First-principles data

SrZrPI in R3m, (11-20) surface, 8.1 Å film | HSE12 (remark: doubtful) | theoretical band gap E$_{g}$: 0.41 eV
TaRu$_{3}$Co$_{2}$Al$_{4}$ in Amm2, (010) surface plane, 4.2 Å thick | DFT (PBEsol) | theoretical band gap E$_{g}$: 0.00 eV
Y$_{3}$Al in Pm$\bar{3}$m, (111) surface plane, 10.9 Å thick | hybrid DFT (HSE06) | theoretical band gap E$_{g}$: 0.00 eV
LuCuAs$_{2}$ in P4/nmm, (100) surface plane, 5.7 Å thick | HSE03 | theoretical band gap E$_{g}$: 0.00 eV